First-principles data

r2SCAN gives cubic Pd6Sn2B in Fm-3m a ρ of 10.65 g/cc, a decomposition energy (negative if stable) of 33 meV/atom, an atomization energy per atom of 4.56 eV per atom and a density of states at the Fermi level of 0.44 per eV per atom.

r2SCAN+rVV10 gives Zn2SeF2 in P-4m2 a ρ of 4.08 g/cc and an atomization energy per atom of 3.17 eV per atom.